transition-state theory on HSE06-D3(BJ)//r2SCAN+rVV10 with a CCSD(T) cluster correction run on α-cristobalite SiO2(101) at a hydroxyl coverage of 4.9 nm⁻² (one OH per silanol Si), reaction O-SiMe2Cl* + H2O → O-SiMe2(OH)* + HCl (co-reactant's ligand exchange; following O-H* + SiMe2Cl2 → O-SiMe2Cl* + HCl; the grafted Si is bonded to one O of the surface), A_cell = 1.63 nm² (remark: r2SCAN+rVV10 missed its lab check on barriers; a higher saddle may lie on the way) finished: log10 of the rate constant of crossing the barrier in s⁻¹ (from the adsorbed state, 300 °C) = 0.8, log10 of the rate constant of crossing the barrier in s⁻¹ (from the adsorbed state, 400 °C) = 2.3
transition-state theory on r2SCAN+rVV10 run on Si(100)-(2×1):F with one F on each dimer atom, etch step (*Si)GeF3 → *SiF + GeF2(g) (GeF2 leaving; once the site has reacted with 2 F2; Ge in place of the reacting Si atom), 1.18 nm² slab cell (remark: this method missed its lab check on barriers) finished: log10 of the rate constant of crossing the barrier in s⁻¹ (25 °C) = -6.6, log10 of the rate constant of crossing the barrier in s⁻¹ (250 °C) = 1.9, log10 of the rate constant of crossing the barrier in s⁻¹ (600 °C) = 6.4